DFT results

Crystal & Symmetry & Theory & Result \\
\hline
Mg3Pd2Sn3 & Cmcm & r2SCAN & spectral reflectance R(λ) at 450 nm 58 %; spectral reflectance R(λ) at 550 nm 57 %; spectral reflectance R(λ) at 633 nm 61 %; spectral reflectance R(λ) at 650 nm 61 % \\
Ba2MnScSe5 & Cmc21 & r2SCAN+rVV10 & mean atomic volume 28 Å3/atom \\
Ti5FeSn3 & Pbcm & r2SCAN & nearest-neighbour bond length d(Ti–Fe) 2.55 Å; nearest-neighbour bond length d(Ti–Sn) 2.76 Å; closest Ti–Ti contact distance 2.77 Å \\
TlAgI2 & I4/mcm & r2SCAN+rVV10 & absolute value of eQV_zz/h at the iodine nucleus 156 MHz; highest zero-field quadrupole resonance frequency of the I nuclei 45.3 MHz \\
RhSi3P3 & P1 & r2SCAN & computed smallest direct gap 1.15 eV \\
NbW2 & P-3m1 & r2SCAN & lightness (L*) 79; a* value 2; CIE b* 3; colour coordinate C* (CIELAB) 3 \\
KAg2TaSe4 & Ama2 & r2SCAN+rVV10 & mean atoms-in-molecules (AIM) charge on K 0.88 e; mean atoms-in-molecules (AIM) charge on Ag 0.23 e; mean atoms-in-molecules (AIM) charge on Ta 1.75 e; mean atoms-in-molecules (AIM) charge on Se -0.77 e \\
Ca3Al2Sn3 & Pnma & r2SCAN & Fermi-level DOS including spin-orbit effects 0.06 per eV per atom \\
Mg3In2Se6 & R3 & r2SCAN+rVV10 & Pugh's ratio B/G 2.27; longitudinal sound velocity 3.61 km s⁻¹; sound velocity v_T (shear mode) 1.90 km s⁻¹; average speed of sound 2.13 km s⁻¹; Debye temperature (Θ_D) 209 K; κ_L,min 0.45 W/m·K \\
CsRb2GeF7 & P4/mbm & r2SCAN & hole effective mass along the c axis 0.75 m_e \\
PdGaAl & I4mm & r2SCAN & g(E_F) 0.22 per eV per atom \\
Ca3Ga2Sn4 & C2/m & r2SCAN & abs. cross section per particle volume (small sphere in water, 400–700 nm) 12 μm²/μm³; abs. cross section per particle volume (small sphere in water, 700–1350 nm) 6.3 μm²/μm³ \\
SrPtSn & P-62m & r2SCAN & lightness (L*) 78; a* value -2; CIE b* 9; colour coordinate C* (CIELAB) 9 \\
Y8GeSi3Te4 & R-3m & r2SCAN+rVV10 & bare plasma frequency ω_pl 1.73 eV; rms Fermi velocity ⟨v_F²⟩^(1/2) 5.20 ×10⁵ m/s; electrical resistivity times electron MFP 90.4 ×10⁻¹⁶ Ω m²; smallest intraband plasma frequency 1.58 eV; Drude plasma energy (maximum over directions) 1.80 eV; product of resistivity and electron mean free path along the most favourable axis 84.7 ×10⁻¹⁶ Ω m² \\
Al5Ge & Cmmm & r2SCAN & V_zz at the Ge nucleus 0.96 ×10²¹ V/m²; Ge quadrupolar asymmetry parameter η_Q 0.06; absolute value of eQV_zz/h at the germanium nucleus 4.53 MHz; highest zero-field quadrupole resonance frequency of the Ge nuclei 0.754 MHz \\
Ba3NiSn4 & Pmmn & r2SCAN & number of electrons in occupied 5p states per Ba atom 6.0; E_F-referenced center of mass of the occupied Ba 5p partial DOS -14.35 eV; number of electrons in occupied 3d states per Ni atom 9.0; E_F-referenced center of mass of the occupied Ni 3d partial DOS -1.49 eV; number of electrons in occupied 5s states per Sn atom 1.6; E_F-referenced center of mass of the occupied Sn 5s partial DOS -7.14 eV \\
TlBa3I2 & Immm & r2SCAN+rVV10 & absorptive part of the interband relative permittivity at 0.5 eV 13; absorptive part of the interband relative permittivity at 0.75 eV 11; absorptive part of the interband relative permittivity at 1 eV 8.9; absorptive part of the interband relative permittivity at 1.25 eV 8.5; absorptive part of the interband relative permittivity at 1.5 eV 7.9; absorptive part of the interband relative permittivity at 2 eV 6.7 \\
Na3FeSe3 & P21/c & r2SCAN & separation of the two highest valence bands in the VBM spin channel 0.01 eV \\
Tl2ThSnTe4 & P2/m & r2SCAN+rVV10 & ΔH_f -0.8 eV per atom \\
SrCu6Sb2 & P4/mmm & r2SCAN & V_zz at the Sr nucleus 0.61 ×10²¹ V/m²; Sr quadrupolar asymmetry parameter η_Q 0.00; absolute value of eQV_zz/h at the strontium nucleus 4.48 MHz; highest zero-field quadrupole resonance frequency of the Sr nuclei 0.747 MHz; V_zz at the Sb nucleus 15.9 ×10²¹ V/m²; Sb quadrupolar asymmetry parameter η_Q 0.00 \\
Ba5Sb2O10 & Cmc21 & r2SCAN & effective mass of electrons along the crystallographic b axis 0.44 m_e; m_e*[001] 0.47 m_e; conduction-band effective mass along a 0.49 m_e \\
Ag3Bi & P63/mmc & r2SCAN & bare plasma frequency ω_pl 5.13 eV; rms Fermi velocity ⟨v_F²⟩^(1/2) 8.58 ×10⁵ m/s; electrical resistivity times electron MFP 17.1 ×10⁻¹⁶ Ω m²; smallest intraband plasma frequency 5.04 eV; Drude plasma energy (maximum over directions) 5.32 eV; product of resistivity and electron mean free path along the most favourable axis 16.9 ×10⁻¹⁶ Ω m² \\
Zr8CoNi2 & I4/mmm & r2SCAN & mean atomic volume 20 Å3/atom \\
Sc4ZnGaAl2 & R-3m & r2SCAN & spectral reflectance R(λ) at 450 nm 53 %; spectral reflectance R(λ) at 550 nm 58 %; spectral reflectance R(λ) at 633 nm 59 %; spectral reflectance R(λ) at 650 nm 60 % \\